Calculated properties

- Y₂MgZrO₆ (11-2) surface (P2₁/c, no. 14), against: GaAs: band alignment (HSE06, as a correction to r2SCAN) (remark: about 0.5 eV less on a face of like energy) HSE06 VBO for holes coming from GaAs 2.49 eV
- CdZrO₃ (cadmium zirconate) (Pnma, no. 62): r2SCAN bulk modulus B 181 GPa